Calculated properties

r2SCAN gives Hf2Zr3Cu3 (P63/mcm) a net spin moment of 0.20 μ_B/atom.
r2SCAN predicts that RbCuF3 (C2/c) has a V/N of 16.5 Å³/atom.
r²SCAN+rVV10 predicts that AgNiCl3 (R-3c) has a mass density of 4.69 g/cm³, a formation energy ΔEcp relative to the most competing phases of 56 meV atom⁻¹ and a cohesive energy of 3.29 eV atom⁻¹.
r²SCAN+U predicts that Mn7SiO16 (P2/c) (remark: the magnetic order is undecided) has a largest atomic magnetic moment of 2.55 μB, a magnetic polarization J of 0.16 T and an E(lowest non-FM order) − E(FM) of -9 meV per magnetic atom.
r2SCAN gives NiAs-type IrSn an enthalpy of formation of -0.25 eV atom⁻¹.
r2SCAN gives V3Re3Os2B4 (P1) (no spin) a V/N of 11.0 Å³/atom.
r2SCAN gives Mn3ScN3 (Cmcm) a calculated energy band gap of 0.00 eV.
r2SCAN gives C14 Laves phase KAu2 (P63/mmc) a mass density of 10.51 g/cm³, a formation energy ΔEcp relative to the most competing phases of -1 meV atom⁻¹, a cohesive energy of 2.90 eV atom⁻¹ and a DOS at the Fermi level of 0.23 per eV per atom.